La2Pd6Ga [C2/m, no. 12] by MACE-MPA-0 (machine-learned potential) => heat of formation -0.83 eV/atom
K2O6IBr [R3m] by r²SCAN => heat of formation -0.90 eV/atom
Hf2TaSi2 [P4/mbm, no. 127] by HSE (remark: doubtful: it includes the strain energy of another functional's geometry) => heat of formation -0.88 eV/atom
Ti4W4Co4NiPt3 [Immm, no. 71] by r²SCAN => heat of formation -0.20 eV/atom
La2Ir2AlGa2 [Cm] by optB88-vdW => heat of formation -0.71 eV/atom
ordered Cs0.5Rb1.5NaAs [P3m1, no. 156] by LDA (remark: doubtful: it includes the strain energy of another functional's geometry) => heat of formation -0.37 eV/atom
Ba2LiAg3Ge4 [P-4m2] by LDA (remark: doubtful: it includes the strain energy of another functional's geometry) => heat of formation -0.34 eV/atom
HfZr2Ti4N7 [R3m, no. 160] by LDA (remark: doubtful: it includes the strain energy of another functional's geometry) => heat of formation -2.36 eV/atom
Zr2Ti2N3 [C2/m] by r²SCAN+SOC (remark: doubtful: it includes the strain energy of another functional's geometry) => heat of formation -1.77 eV/atom
Pd5Sn [Cmmm, no. 65] by HSE (remark: doubtful: it includes the strain energy of another functional's geometry) => heat of formation -0.50 eV/atom
Mg4SbAsN [Cmcm, no. 63] by PET-OMAD-S (machine-learned potential) => heat of formation -0.56 eV/atom
Ba4CuZn [P4/mmm, no. 123] by HSE (remark: doubtful: it includes the strain energy of another functional's geometry) => heat of formation -0.04 eV/atom
Sc2Ta5VRu8 [I4/mmm, no. 139] by PET-OMat-S (machine-learned potential) => heat of formation -0.43 eV/atom
Ta4Mo3 [C2/m] by r²SCAN+rVV10 (remark: doubtful: it includes the strain energy of another functional's geometry) => heat of formation -0.17 eV/atom
PdSnSe4 [C2/m, no. 12], nanosheet, 1 layer by SCAN+rVV10 => heat of formation -0.26 eV/atom
Ba2ThAg2Se5 [C2/m, no. 12] by r²SCAN => heat of formation -1.66 eV/atom
ordered Cd0.25Hg0.75S0.25Te0.75 [Amm2, no. 38] by LDA => heat of formation -0.22 eV/atom
ZrTiN [C2/m] by r²SCAN-L (remark: doubtful: it includes the strain energy of another functional's geometry) => heat of formation -1.32 eV/atom
Nb2VMo5 [I4/mmm, no. 139] by r²SCAN+D3(BJ)-ATM => heat of formation -0.09 eV/atom
Mg5Au3 [I4/mcm, no. 140] by r²SCAN-L (remark: doubtful: it includes the strain energy of another functional's geometry) => heat of formation -0.47 eV/atom
ordered Ta0.5Nb0.5WCo6 [Fmm2, no. 42] by MACE-MPA-0 (machine-learned potential) => heat of formation -0.08 eV/atom
Hf2ZrSnS8 [C2/m] by HSE06+D3(BJ) (remark: doubtful: it includes the strain energy of another functional's geometry) => heat of formation -1.53 eV/atom
Cs2InCl5 [I4mm] by PET-OMat-S+D3(BJ) (machine-learned potential) => heat of formation -1.89 eV/atom
Ti2NbAl3 [P-3m1, no. 164] by BEEF-vdW (remark: doubtful: it includes the strain energy of another functional's geometry) => heat of formation -0.27 eV/atom